Calculated properties

MACE-MPA-0 (machine-learned potential) run on trigonal PbAl2ZrO6(11-20) surface (space group P-3m1, No. 164), 3.4 Å thick film finished: γ_surf = 0.23 J/m²
DFT-PBEsol run on triclinic InAl5P2BiAs3 (space group P1, No. 1) finished: E_form = -0.31 eV/atom
DFT-PBEsol run on hexagonal CeNi2Al3 (space group P6/mmm, No. 191), neutral missing Ce atom (v_Ce), relative to the pure elements, supercell of 36 atoms finished: ΔE_f = 4.80 eV
DFT-PBEsol run on Sc2ZrO (space group P63/mmc), (10-10) surface, 10.9 Å film finished: density of states N(E) averaged over approximately E_F ± 0.2 eV = 0.975 states/eV per atom